Computed values

| Crystal | Symmetry | Case | Theory | Workfunction [eV] |
|---|---|---|---|---|
| Zr$_5$Al$_4$(10$\bar{1}$1) surface | P6$_3$/mcm, #193 | Zr termination above Al | r2SCAN | 3.7 |